formula, symmetry, theory, mean distance from Cu to its 2 nearest neighbours [Å]
Na3Cu2AuC6, "C2/m, no. 12", DFT-HSE06, 1.860